1. Zr6Al2P (P-62m), neutral Zr vacancy (11-fold site), 27-atom cell: PBEsol DOS near E_F (about ±0.4 eV) 0.944 states/eV per atom